Calculations on the reaction Ru(tmm)(CO)3 → Ru(tmm)(CO)2* + CO (Ru(tmm)(CO)3 = tricarbonyl(trimethylenemethane)ruthenium) at a full inhibitor layer of benzotriazole (bound by benzotriazole + OH* → C6H4N3* + H2O; 2.1 per nm²), less one molecule per cell, on OH-terminated amorphous SiO₂ (4.1 OH nm⁻²) (1.45 nm² periodic slab, gas held at 10 Pa) with transition-state theory on optB88-vdW//r2SCAN+rVV10 (remark: not checked against measurements; a lower path may exist; from a constrained structure, not a true saddle; one patch of a glass that a learned potential made; the reference layer relaxed to a lower form; the slab has a lower form; with estimated vibrations) yield a lg(r_net / s⁻¹) per site, competing pathways excluded, T = 150 °C of -16.4, a lg(r_net / s⁻¹) per site, competing pathways excluded, T = 250 °C of -13.6 and a lg(r_net / s⁻¹) per site, competing pathways excluded, T = 350 °C of -11.7.